* InP with 1×10¹⁶ cm⁻³ Hg at −0.08% strain: VASP (r2SCAN) (remark: the next with an even envelope) energy splitting to the next level 3.26 meV
* B-doped Si (1×10¹⁵ cm⁻³) at +0.35% strain: VASP (PBEsol) (remark: the next with an even envelope) energy splitting to the next level 23.6 meV
* GaP:Mg ([Mg] = 2×10¹⁶ cm⁻³, ε = +0.44%): VASP (r2SCAN) (remark: the next with an even envelope) energy splitting to the next level 25.4 meV
* Sb-doped Si with a dopant concentration of 7×10¹⁴/cm³ and −0.025% strain: VASP (PBEsol) (remark: the next with an even envelope) energy splitting to the next level 6.54 meV
* InP containing 1.2×10¹⁵ zinc atoms per cm³ and subjected to +0.52% strain: VASP (r2SCAN) (remark: the next with an even envelope) energy splitting to the next level 24.2 meV
* InP with 4×10¹³ cm⁻³ C at +0.6% strain: effective-mass theory with HSE06 parameters and dopant level (remark: the next with an even envelope) energy splitting to the next level 27.3 meV